Simulation summary

compound & space group & system & functional & remark & hole mobility μ$_{⊥}$ at 300 K (perpendicular to the strain plane) [cm2/V·s] & observed \\
\hline
tetragonal B$_{2}$NP & I$\bar{4}$2d & - & PBEsol on HSE06 bands + SOC & - & 108.0 & - \\
Ge (germanium) & - & +0.75% equibiaxial strain in (001) & PBEsol on HSE06 bands + SOC & doubtful & 9548 & unstrained Ge (Fd-3m): hole mobility = 1900 cm²/(V s) (bulk) \\